First-principles data

Crystal & Symmetry & System & Method & Result \\
\hline
CoCu5Al4 & C2/m & neutral Co-on-Cu antisite (next to 5 Al, 2 Co and 4 Cu), 30-atom cell & BEEF-vdW & density of states within about 0.4 eV of the Fermi energy 0.535 states/eV per atom; spin polarization ratio near the Fermi energy -36.64 %; net magnetic moment of the simulation cell (spin only) 4.703 μB; largest atomic spin magnetic moment 1.267 μB \\
In3 Se4 & - & nanosheet & DFT-PBEsol & density of states within about 0.4 eV of the Fermi energy 0.178 states/eV per atom \\
Al2 Ir2 Mn2 Ta1 V1 & No. 115 & neutral point defect Al_Mn, 32-site supercell & DFT-r2SCAN & density of states within about 0.4 eV of the Fermi energy 0.522 states/eV per atom \\
Al1 Mo1 & No. 129 & - & DFT-PBEsol & calculated Eg 0.0 eV \\